Calculated properties

compound, symmetry, case, theory, remark, result
tetragonal Al8PdTi2, P4/mmm, "point defect Ti_Pd[0], 44 atoms per supercell", DFT-HSE06, -, DOS within ~0.4 eV of E_F 0.379 states/eV per atom
orthorhombic Nb4SiC2, Cmcm, "point defect In_Si, substitution level 1/6", r²SCAN+SOC, -, DOS within ~0.4 eV of E_F 0.391 states/eV per atom
tetragonal GaIr2Ca2Si, P4mm, "point defect Si_Ga[0], 24 atoms per supercell", r²SCAN+SOC, -, DOS within ~0.4 eV of E_F 0.405 states/eV per atom
orthorhombic PdNi5Si3, Amm2, -, DFT (LDA), -, DOS within ~0.4 eV of E_F 0.358 states/eV per atom
rhombohedral Ti4Hf3C2N5, R3m, "point defect Zr_Hf (site 2 of 3), 16.7% Zr substitution", MS1, -, DOS within ~0.4 eV of E_F 0.322 states/eV per atom
orthorhombic PdTa2Ti5, Fmm2, "point defect V_Ti[0] (site 1 of 3), 32 atoms per supercell", r²SCAN+D3(BJ), -, DOS within ~0.4 eV of E_F 1.257 states/eV per atom
V2WMoSi8, P2/m, -, AM05, -, DOS within ~0.4 eV of E_F 0.323 states/eV per atom
cubic Ru2MnAs, Fm-3m, "point defect Co_Ru, substitution level 1/16", DFT-PBEsol, -, DOS within ~0.4 eV of E_F 0.589 states/eV per atom; spin polarization near E_F 71.75 %; total magnetic moment per cell 32.62 μ_B; largest atomic spin magnetic moment 3.304 μ_B
tetragonal AuCu3La2As4, P-4m2, -, DFT-r2SCAN, doubtful, DOS within ~0.4 eV of E_F 0.195 states/eV per atom
triclinic PtMg11Sr, P-1, -, HISS, -, DOS within ~0.4 eV of E_F 0.416 states/eV per atom
trigonal Al6Co11ZnSi12, P31m, -, r²SCAN-L, -, DOS within ~0.4 eV of E_F 0.250 states/eV per atom
monoclinic Sc4AsPSe2, P2/m, -, r²SCAN+D3(BJ), -, DOS within ~0.4 eV of E_F 0.399 states/eV per atom
hexagonal AgAu5, P-6m2, "point defect Zn_Ag, substitution level 1/4", DFT-PBEsol, -, DOS within ~0.4 eV of E_F 0.311 states/eV per atom
tetragonal InPd4La2Ge3, P-4m2, "point defect Pd_Ge[0] (4-fold site), 30 atoms per supercell", r²SCAN+SOC, -, DOS within ~0.4 eV of E_F 0.598 states/eV per atom
trigonal Zr2S3, P-31c, "point defect Ta_Zr (site 2 of 3), substitution level 1/16", DFT-PBEsol, -, DOS within ~0.4 eV of E_F 0.430 states/eV per atom
B2 MnNi, Pm-3m, "point defect Bi_Ni, 25% Bi substitution", DFT-HSE06, doubtful, DOS within ~0.4 eV of E_F 0.147 states/eV per atom; spin polarization near E_F 68.53 %; total magnetic moment per cell 19 μ_B; largest atomic spin magnetic moment 4.253 μ_B
B2 PdAl, Pm-3m, "Hf substituting for Pd, 1 in 16", r²SCAN+SOC, -, DOS within ~0.4 eV of E_F 0.402 states/eV per atom
hexagonal La10Ge3As3, P-62m, "point defect Ga_Ge, substitution level 1/6", DFT-PBEsol, -, DOS within ~0.4 eV of E_F 1.021 states/eV per atom
tetragonal Zn2PdZr3, P4/mmm, "point defect V_Pd[0], 24 atoms per supercell", DFT-r2SCAN, -, DOS within ~0.4 eV of E_F 0.772 states/eV per atom
ZrCo3Si2, C2/m, "neutral H interstitial, 36-atom cell", HISS, -, DOS within ~0.4 eV of E_F 0.295 states/eV per atom
Hf3MnPd2, P4mm, -, DFT-PBEsol, -, DOS within ~0.4 eV of E_F 0.694 states/eV per atom; spin polarization near E_F -8.68 %; largest atomic spin magnetic moment 3.208 μ_B
IrIn6Se2S, P1, -, DFT-r2SCAN, -, DOS within ~0.4 eV of E_F 0.216 states/eV per atom
rhombohedral TaLa6O12, R-3, "point defect V_La[0], 38 atoms per supercell", DFT-r2SCAN, -, DOS within ~0.4 eV of E_F 0.949 states/eV per atom
4Hb-TaS2, -, -, r²SCAN+SOC, -, DOS within ~0.4 eV of E_F 0.493 states/eV per atom
Hf2TaNb3C6, P-3m1, -, HSEsol, -, DOS within ~0.4 eV of E_F 0.253 states/eV per atom
tetragonal RhFe2Zr3, P4/mmm, "point defect V_Rh[0], 24 atoms per supercell", DFT-HSE06, -, DOS within ~0.4 eV of E_F 0.554 states/eV per atom; spin polarization near E_F -1.85 %; total magnetic moment per cell 9.742 μ_B; largest atomic spin magnetic moment 2.639 μ_B
monoclinic AlZn2Ba2, C2/m, -, OFR2, -, DOS within ~0.4 eV of E_F 0.764 states/eV per atom
Hf2Ni12P7, P-6, -, DFT-r2SCAN, -, DOS within ~0.4 eV of E_F 0.445 states/eV per atom
Hf2Ti2GeSi7, C2, "Al substituting for Ge, 1 in 4", rev-vdW-DF2, -, DOS within ~0.4 eV of E_F 0.358 states/eV per atom
trigonal Pd2Si, P31m, "point defect As_Pd (4-fold site), substitution level 1/18", r²SCAN+SOC, -, DOS within ~0.4 eV of E_F 0.226 states/eV per atom
tetragonal Bi2RhY, P4/nmm, "point defect V_Rh[0], 32 atoms per supercell", DFT-r2SCAN, -, DOS within ~0.4 eV of E_F 0.599 states/eV per atom
orthorhombic SnGa2Sc5, Fmmm, "point defect Sc_Ga[0], 32 atoms per supercell", DFT-HSE06, -, DOS within ~0.4 eV of E_F 0.717 states/eV per atom